{"formula": "orthorhombic scandium hafnium silicide ScHfSi2", "sg": "Amm2, #38", "xc": "derived from the RPA on the volume (on r2SCAN's orbitals)", "density by the RPA [g/cm³]": 6.70}
{"formula": "orthorhombic magnesium metaborate", "sg": "Pbcn, #60", "xc": "derived from the RPA on the volume (on r2SCAN's orbitals)", "density by the RPA [g/cm³]": 2.694}
{"formula": "rhombohedral Bi2AsS", "sg": "R-3m, #166", "xc": "derived from the RPA on the volume (on r2SCAN's orbitals)", "density by the RPA [g/cm³]": 8.50}
{"formula": "tetragonal lithium magnesium zirconium oxide Li2MgZrO4", "sg": "I-4m2, #119", "xc": "derived from the RPA on the volume (on r2SCAN's orbitals)", "density by the RPA [g/cm³]": 4.053}
{"formula": "triclinic Al2Si2O5(OH)4", "sg": "P1, #1", "xc": "derived from the RPA on the volume (on r2SCAN's orbitals)", "density by the RPA [g/cm³]": 2.588, "expt.": "density = 2.6 g/cm³ (kaolinite)"}
{"formula": "monoclinic SiPN3", "sg": "P21, #4", "xc": "derived from the RPA on the volume (on r2SCAN's orbitals)", "density by the RPA [g/cm³]": 3.005}
{"formula": "orthorhombic ordered TiGe0.25Si1.75", "sg": "I212121, #24", "xc": "derived from the RPA on the volume (on r2SCAN's orbitals)", "density by the RPA [g/cm³]": 4.442}
{"formula": "monoclinic AlSiO3(OH)", "sg": "P21/c, #14", "xc": "derived from the RPA on the volume (on r2SCAN's orbitals)", "density by the RPA [g/cm³]": 3.636, "expt.": "density = 3.84 g/cm³ (phase Egg)"}
{"formula": "W2TeSe3", "sg": "P3m1", "xc": "derived from the RPA on the volume (on r2SCAN's orbitals)", "density by the RPA [g/cm³]": 9.30}
{"formula": "wurtzite-derived Mg2PN3", "xc": "derived from the RPA on the volume (on r2SCAN's orbitals)", "density by the RPA [g/cm³]": 3.118}
{"formula": "orthorhombic Cu2SnSeS2", "sg": "Cmc21, #36", "xc": "derived from the RPA on the volume (on r2SCAN's orbitals)", "density by the RPA [g/cm³]": 5.14}
{"formula": "rhombohedral hafnium tantalum carbide HfTaC2", "sg": "R-3m, #166", "xc": "derived from the RPA on the volume (on r2SCAN's orbitals)", "density by the RPA [g/cm³]": 13.72, "expt.": "Ta0.5Hf0.5C (alloy, rock salt, Fm-3m): density = 13.6 g/cm³ (X-ray diffraction)"}
{"formula": "rhombohedral Mg5O4(OH)2", "sg": "R-3m, #166", "xc": "derived from the RPA on the volume (on r2SCAN's orbitals)", "density by the RPA [g/cm³]": 3.199}
{"formula": "Fe5Ni7", "sg": "P4/mmm", "xc": "derived from the RPA on the volume (on r2SCAN's orbitals)", "density by the RPA [g/cm³]": 8.38}
{"formula": "monoclinic aluminum niobate", "xc": "derived from the RPA on the volume (on r2SCAN's orbitals)", "density by the RPA [g/cm³]": 4.311}
{"formula": "trigonal AlSiO3", "sg": "P-31m, #162", "xc": "derived from the RPA on the volume (on r2SCAN's orbitals)", "density by the RPA [g/cm³]": 3.16}